GaNiZr4 in P4/mcc, under 3 GPa | DFT-r2SCAN | mean density of states in a window of roughly ±0.4 eV centred on E_F 1.123 states/eV per atom
Cr3Sn2Se8 in C2/m | DFT-PBEsol | mean density of states in a window of roughly ±0.4 eV centred on E_F 0.430 states/eV per atom | spin polarization near the Fermi level 32.93 % | largest local spin magnetic moment μ_spin 2.624 μB